PBEsol predicts that Ta (space group Im-3m) has a polycrystalline Poisson's ratio ν (Hill average) of 0.358, a speed of sound (longitudinal, polycrystalline) of 4.137 km s⁻¹, a transverse wave speed cT in a polycrystalline solid of 1.943 km s⁻¹ and a Debye temperature ΘD from the average sound velocity of 249.9 K. Experiment gives it a Poisson's ratio of 0.35 (bcc, soft annealed), a longitudinal speed of sound of 4.159 km/s (293 K), a transverse speed of sound of 2.031 km/s (298 K, quasi-isotropic) and a Debye temperature of 230 K (calorimetric, low temperature). r2SCAN gives Nb₂MnFe₂Al (space group Cmcm) a polycrystalline Poisson's ratio ν (Hill average) of 0.246, a speed of sound (longitudinal, polycrystalline) of 6.492 km s⁻¹, a transverse wave speed cT in a polycrystalline solid of 3.770 km s⁻¹ and a Debye temperature ΘD from the average sound velocity of 518.2 K. PBEsol gives BaPdGe (space group P2₁3) a polycrystalline Poisson's ratio ν (Hill average) of 0.354, a speed of sound (longitudinal, polycrystalline) of 3.644 km s⁻¹, a transverse wave speed cT in a polycrystalline solid of 1.730 km s⁻¹ and a Debye temperature ΘD from the average sound velocity of 197.0 K. PBEsol gives Ti2Ni-type Hf₂Pt a polycrystalline Poisson's ratio ν (Hill average) of 0.344. r2SCAN predicts that ZrIr2Co (space group C2/m) has a polycrystalline Poisson's ratio ν (Hill average) of 0.270, a speed of sound (longitudinal, polycrystalline) of 5.425 km s⁻¹, a transverse wave speed cT in a polycrystalline solid of 3.047 km s⁻¹ and a Debye temperature ΘD from the average sound velocity of 413.0 K. PBEsol predicts that Fe₃InSnPb (space group Amm2) has a polycrystalline Poisson's ratio ν (Hill average) of 0.261, a speed of sound (longitudinal, polycrystalline) of 4.286 km s⁻¹, a transverse wave speed cT in a polycrystalline solid of 2.436 km s⁻¹ and a Debye temperature ΘD from the average sound velocity of 308.8 K. PBEsol gives Ni₃Fe₂Cu₃ (space group Cmmm) a polycrystalline Poisson's ratio ν (Hill average) of 0.337, a speed of sound (longitudinal, polycrystalline) of 5.662 km s⁻¹, a transverse wave speed cT in a polycrystalline solid of 2.807 km s⁻¹ and a Debye temperature ΘD from the average sound velocity of 421.4 K. PBEsol gives Ba₂MgSeO₆ (space group Fm-3m) a polycrystalline Poisson's ratio ν (Hill average) of 0.242, a speed of sound (longitudinal, polycrystalline) of 6.102 km s⁻¹, a transverse wave speed cT in a polycrystalline solid of 3.561 km s⁻¹ and a Debye temperature ΘD from the average sound velocity of 507.1 K. PBEsol predicts that FrLiAg₂S₂ (space group C2/m) has a polycrystalline Poisson's ratio ν (Hill average) of 0.266, a speed of sound (longitudinal, polycrystalline) of 2.120 km s⁻¹, a transverse wave speed cT in a polycrystalline solid of 1.197 km s⁻¹ and a Debye temperature ΘD from the average sound velocity of 126.0 K. PBEsol gives Sr2P (space group Fd-3m) a polycrystalline Poisson's ratio ν (Hill average) of 0.280, a speed of sound (longitudinal, polycrystalline) of 3.447 km s⁻¹, a transverse wave speed cT in a polycrystalline solid of 1.905 km s⁻¹ and a Debye temperature ΘD from the average sound velocity of 184.4 K. SevenNet-0 (machine-learned potential) predicts that Nb₃Ni (space group Pm-3n) has a polycrystalline Poisson's ratio ν (Hill average) of 0.395, a speed of sound (longitudinal, polycrystalline) of 5.293 km s⁻¹, a transverse wave speed cT in a polycrystalline solid of 2.203 km s⁻¹ and a Debye temperature ΘD from the average sound velocity of 290.6 K. PBEsol gives Pt₁₀NiPd (space group Cm) a polycrystalline Poisson's ratio ν (Hill average) of 0.387, a speed of sound (longitudinal, polycrystalline) of 4.240 km s⁻¹, a transverse wave speed cT in a polycrystalline solid of 1.819 km s⁻¹ and a Debye temperature ΘD from the average sound velocity of 249.4 K. PBEsol gives Cs2MnI6 (space group Fm-3m) a polycrystalline Poisson's ratio ν (Hill average) of 0.358, a speed of sound (longitudinal, polycrystalline) of 1.828 km s⁻¹, a transverse wave speed cT in a polycrystalline solid of 0.861 km s⁻¹ and a Debye temperature ΘD from the average sound velocity of 85.02 K. PBEsol predicts that IrRhZnGa (space group F-43m) has a polycrystalline Poisson's ratio ν (Hill average) of 0.309. HSE06 predicts that B1 LaTe has a polycrystalline Poisson's ratio ν (Hill average) of 0.341, a speed of sound (longitudinal, polycrystalline) of 3.670 km s⁻¹, a transverse wave speed cT in a polycrystalline solid of 1.802 km s⁻¹ and a Debye temperature ΘD from the average sound velocity of 186.6 K. When it is measured, the Debye temperature is 175 K (NaCl type, calorimetric, from specific heat at helium temperatures). HSE06 gives ScMoCr₄ (space group F-43m) a polycrystalline Poisson's ratio ν (Hill average) of 0.363.